First-principles data

ilmenite cadmium metastannate, carriers: holes by HSE06 => minimum effective mass of holes over all directions at the HSE06 level 2.13 m0, mh* in the heaviest direction (HSE06) 6.37 m0, HSE06 hole DOS mass 16.41 m0, assured valence-band density of states effective mass at the HSE06 level 11.03 m0, valence band complexity factor Nv*K* from HSE06 8.9, assured hole complexity factor calculated with the HSE06 hybrid functional 5